First-principles data

crystal  symmetry  system  method  remark  isotropic ¹⁹F hyperfine coupling constant [MHz]  anisotropic ¹⁹F hyperfine constant b (A∥ = a + 2b) [MHz]
hexagonal La2O3  P-3m1  fluorine dopant on an oxygen site paired with an oxygen vacancy, charge -3, spin 1, on the O site with 6 La at a mean 2.73 Å and the O site with 4 La at a mean 2.39 Å, about C1 symmetry, nucleus: F with 6 La at 2.64 to 2.95 Å and 1 O at 2.98 Å, part of the defect, 2.91 Å from the atom with the most spin  DFT-HSE06  the ground state is unsure; in a test radical the isotropic part was over 25% off the all-electron value  39.1  4.81
orthorhombic HfO2  Pca21  carbon dopant on an oxygen site paired with a fluorine dopant on an oxygen site, charge +2, spin 1/2, on the O site with 3 Hf at a mean 2.10 Å and the O site with 3 Hf at a mean 2.10 Å, about C1 symmetry, nucleus: F with 3 Hf at 2.15 to 2.43 Å, part of the defect, 2.76 Å from the atom with the most spin  PBEsol on HSE06 geometries  the electron may be partly the host's own; in a test radical the isotropic part was over 25% off the all-electron value  56.0  17.8
beta-Ga2O3  C2/m  fluorine dopant on an oxygen site paired with a lithium dopant on a gallium site, charge +2, spin 3/2, on the Ga site with 4 O at a mean 1.84 Å and the O site with 4 Ga at a mean 2.01 Å, about Cs symmetry, nucleus: F with 1 Li at 1.79 Å and 1 Ga at 2.10 Å, part of the defect, 3.24 Å from the atom with the most spin  DFT-HSE06  the ground state is unsure; in a test radical the isotropic part was over 25% off the all-electron value  -4.50  1.95
corundum (Al2O3)  -  fluorine dopant on an oxygen site paired with a germanium dopant on an aluminum site, charge +1, spin 1/2, about C1 symmetry, nucleus: F with 3 Al at 1.82 to 2.12 Å, part of the defect, 2.3 Å from the atom with the most spin  r²SCAN on HSE06 geometries  this charge is never the stable one; in a test radical the isotropic part was over 25% off the all-electron value  894  111